Computed values

We ran HSE06 on ZnBe4SeTe4 (space group Imm2, #44) and found that its calculated energy gap is 2.5 eV.
When CrMn2 intermetallic (space group Fd-3m, #227) is calculated with PBEsol, the calculated energy gap is 0.0 eV.
We ran HISS on the zirconium aluminum oxide Zr2AlO (space group P6_3/mmc, #194) (in the unit cell of Ti2AlO) and found that its calculated energy gap is 0.0 eV.
We ran HSE06 on the hafnium tin oxide Hf2SnO (space group Fdd2, #43) (at 4 GPa) and found that its calculated energy gap is 0.0 eV.
When dirubidium uranium hexafluoride (space group P-62m, #189) is calculated with HSE06, the calculated energy gap is 3.5 eV.
When the rubidium silver ruthenium fluoride Rb2AgRuF6 (space group Fm-3m, #225) is calculated with PBEsol+DMFT, the calculated energy gap is 1.5 eV.
We ran N12-SX on the calcium magnesium oxide CaMgO4 (space group P2_1/c, #14) and found that its calculated energy gap is 6.1 eV.
When ordered GaI0.5Br0.5 (space group C2/m, #12) (-2.4% equibiaxial strain in (001), other strain components zero) is calculated with HSE06+D3, the calculated energy gap is 1.3 eV.
When Ga2SbPAs2 (space group Imm2, #44) is calculated with HSE06, the calculated energy gap is 0.0 eV.
We ran HSE06 on SnSTe (space group Pmna) and found that its calculated energy gap is 0.0 eV.
When CdH2F4 (space group Fddd, #70) is calculated with DD-RSH-CAM, the calculated energy gap is 11.0 eV.
When diboron trioxide-I (initial structure: P31) is calculated with r2SCAN, the calculated energy gap is 7.4 eV. Experiment gives it a band gap of 9.0 eV (α, hexagonal).
When NiCuGaAl intermetallic (space group F-43m, #216) is calculated with SCAN, the calculated energy gap is 0.0 eV.
When bismuth selenide chloride (space group P2_1/m, #11) is calculated with rev-vdW-DF2, the calculated energy gap is 0.9 eV.
We ran HSE06 on the yttrium zirconium sulfide Y2Zr2S7 (space group C2/m, #12) and found that its calculated energy gap is 2.6 eV.
When C18H4Cl4P4S4 (space group P-1, #2) is calculated with HSE06+D3 (remark: doubtful: the cells may differ in a second way, such as a distortion that only some of them made, so their differences needn't come from the stated change), the calculated energy gap is 1.6 eV.